Computed values

Within GGA-PBE, Pb4S3Se in R-3m (at 1.5 GPa) is found to have an atomic volume of 27.1 Å³/atom.